Computed values

r²SCAN+rVV10 run on Sr6Te5Se [C2/m], at 600 K finished: frequency ω at which the normalized cumulative κL reaches 50% = 47 cm^-1, frequency ω at which the normalized cumulative κL reaches 90% = 88 cm^-1
r²SCAN+rVV10 run on lanthanum(III) selenide (La₂Se₃) [P2₁/m, no. 11], for T = 600 K finished: frequency ω at which the normalized cumulative κL reaches 50% = 44 cm^-1, frequency ω at which the normalized cumulative κL reaches 90% = 123 cm^-1
r²SCAN+rVV10 run on Sr₃TeSe₂ [P3̄m1, no. 164], for T = 300 K finished: frequency ω at which the normalized cumulative κL reaches 50% = 67 cm^-1, frequency ω at which the normalized cumulative κL reaches 90% = 117 cm^-1
r²SCAN+rVV10 run on PrTeCl [P4/nmm, no. 129], for T = 300 K finished: frequency ω at which the normalized cumulative κL reaches 50% = 68 cm^-1, frequency ω at which the normalized cumulative κL reaches 90% = 182 cm^-1